Calculated properties

Task: estimate the HSE06 hybrid DFT result for a substitutional Al impurity at the In site in bixbyite In₂O₃ [Ia3̄, #206] (charge +1, spin 1/2, on the In site with 6 O at a mean 2.19 Å, about C2 symmetry, nucleus: In with 6 O at 2.16 to 2.33 Å, 2.33 Å from the atom with the most spin, mean of 2 alike) (remark: the isotropic part lacks core polarization).
Answer: isotropic part of the ¹¹⁵In hyperfine interaction -37.5 MHz and ¹¹⁵In dipolar hyperfine coupling T (A∥ = A_iso + 2T) -1.48 MHz